1. Br3 Cl1 Fr4 [Pm-3m, #221], sulfur substituting for bromine, on 1 of 12 sublattice sites: hybrid DFT (HSE06) lattice constant a 7.422 Å, mean dopant–neighbour distance over the 6 closest atoms 3.681 Å, change in average atomic volume -0.394 %
2. zinc-blende MgTe, tin substituting for magnesium, on 1 of 27 sublattice sites: hybrid DFT (HSE06) lattice constant a 6.490 Å, mean dopant–neighbour distance over the 4 closest atoms 3.053 Å, change in average atomic volume 1.244 %
3. Ag2 P1 Rb1 S2 Se2 [C2, #5]: DFT (PBEsol) lattice constant a 10.37 Å, b-axis lattice constant 6.637 Å, lattice constant c 6.862 Å
4. Ca1 Cu4 Ni2 [I4/mmm, #139]: DFT (r2SCAN) lattice constant a 6.220 Å, lattice constant c 4.803 Å
5. Ga1 Te5 Y6 [C2/m, #12]: DFT (r2SCAN) lattice constant a 7.530 Å, b-axis lattice constant 13.04 Å, lattice constant c 7.525 Å
6. F1 Nb1 O4 Zr1 [P222<sub>1</sub>, #17], chlorine substituting for oxygen (next to 1 Nb), on 1 of 16 sublattice sites: DFT (r2SCAN) lattice constant a 4.268 Å, b-axis lattice constant 6.210 Å, lattice constant c 7.299 Å, average distance from the dopant atom to the nearest neighboring atom 2.409 Å, change in average atomic volume 3.655 %
7. GaAlSb2 [P-4m2], Ge substituting for Ga (site 1 of 2), 1 in 6: DFT (r2SCAN) lattice constant a 4.369 Å, lattice constant c 18.50 Å, mean dopant–neighbour distance over the 4 closest atoms 2.727 Å, change in average atomic volume 0.916 %
8. Ga2 Te5 [I4/m, #87], zinc substituting for tellurium (4-fold site), on 1 of 20 sublattice sites: DFT (r2SCAN) lattice constant a 8.134 Å, lattice constant c 6.900 Å, mean dopant–neighbour distance over the 4 closest atoms 2.838 Å, change in average atomic volume -0.685 %
9. Al3 Ru2 [Fmmm, #69]: DFT (r2SCAN) lattice constant a 4.350 Å, b-axis lattice constant 4.351 Å, lattice constant c 14.28 Å, crystallographic density D<sub>x</sub> 6.957 g/cm³, average nearest-neighbor distance 2.541 Å, avg. distance from Al to its 14 NNs 2.776 Å
10. Cu2GaAlO4 [Pmma]: DFT (r2SCAN) lattice constant a 11.36 Å, b-axis lattice constant 2.904 Å, lattice constant c 5.044 Å
11. In4 Rh3 [R-3m, #166]: DFT (r2SCAN) lattice constant a 4.506 Å, lattice constant c 21.86 Å, crystallographic density D<sub>x</sub> 9.954 g/cm³, average nearest-neighbor distance 2.723 Å, shortest interatomic contact 2.703 Å
12. As1 Nb8 P7 [Amm2, #38], selenium substituting for phosphorus (site 4 of 5), on 1 of 14 sublattice sites: DFT (r2SCAN) lattice constant a 3.357 Å, b-axis lattice constant 6.735 Å, lattice constant c 23.02 Å, mean dopant–neighbour distance over the 6 closest atoms 2.597 Å, change in average atomic volume 0.613 %